{"formula": "VO4B", "sg": "P3", "xc": "harmonic phonons in HSE06+D3 (as a correction to r²SCAN+rVV10's)", "HSE06 frequency of the lowest cell-doubling zone-boundary mode (imaginary modes shown as negative) [cm-1]": -44, "HSE06 highest zone-center phonon frequency without the non-analytical correction [cm-1]": 1225, "HSE06 most negative phonon frequency (0 if no imaginary modes) [cm-1]": -44, "wavenumber of the lowest-lying q = 0 optical phonon at the HSE06 level (negative for an unstable mode) [cm-1]": 108, "highest HSE06 phonon frequency [cm-1]": 1476}